CdSe (cadmium selenide) in Fm-3m, #225, -0.75% uniaxial strain parallel to [001] by DFT (r2SCAN) => density 6.920 g/cm³, mean distance to the nearest neighbour 2.824 Å, shortest distance from Cd to its first shell of neighbours 2.824 Å, longest distance from Cd to its first shell of neighbours 2.851 Å, mean transverse strain 0.209 % [lab value: unstrained CdSe (P63mc): density 5.74 g/cm³ (300 K)]